CuNi3Fe2 [P4/mmm], (110) slab, 5.3 Å thick
functional: N12
remark: doubtful
spin polarization around the Fermi energy: -59.78 %

VK2Br6, slab model of the (111) surface, ca. 12 Å thick, in the ordered crystal's own setting, outermost K sites occupied by Rb
functional: r²SCAN
spin polarization around the Fermi energy: 99.94 %
maximum site-projected spin moment: 1.166 μB

NiPt14V [P4/mmm], neutral interstitial H atom, supercell of 32 atoms
functional: r²SCAN
spin polarization around the Fermi energy: -1.28 %
maximum site-projected spin moment: 1.110 μB

VSiSb [P4/nmm], (100) slab, 3.5 Å thick
functional: MVS
spin polarization around the Fermi energy: 41.22 %
maximum site-projected spin moment: 1.850 μB

Al3Fe2Si [Fd-3m], Au incorporated on the Fe sublattice, sublattice concentration 1/8
functional: r²SCAN
spin polarization around the Fermi energy: -11.75 %
maximum site-projected spin moment: 1.500 μB

CoLuH3 [Cmcm], (100) slab, 5.3 Å thick
functional: r²SCAN+rVV10
remark: doubtful
spin polarization around the Fermi energy: -7.23 %

4H-CrBaO3
functional: HSE06
remark: not the ground state
spin polarization around the Fermi energy: 99.82 %
maximum site-projected spin moment: 1.809 μB

VMnRbBr6 [P312], neutral vanadium self-interstitial, supercell of 27 atoms
functional: HSE06
spin polarization around the Fermi energy: 100 %
M_tot per cell: 26 μB
maximum site-projected spin moment: 4.633 μB

Cu6GaO8 [I4/mmm], Co substituting for Cu, 1 in 12
functional: r²SCAN+rVV10
remark: doubtful: the run may have ended in a false, metastable or unconverged electronic or spin state
spin polarization around the Fermi energy: 26.71 %
M_tot per cell: 3.938 μB

SnNiMn [F-43m], (110) slab, 6.1 Å thick
functional: r²SCAN+rVV10
remark: doubtful
spin polarization around the Fermi energy: -5.54 %

Pt3CoFe4 [I4/mmm], (100) slab, 3.8 Å thick
functional: PBEsol
remark: doubtful
spin polarization around the Fermi energy: -60.84 %

Ga2Ti6C [Fm-3m], Zn incorporated on the Ga sublattice, sublattice concentration 1/8
functional: optPBE-vdW
remark: doubtful: the average over energy may be far from the value at the Fermi level itself, and can even change the other way
spin polarization around the Fermi energy: -0.92 %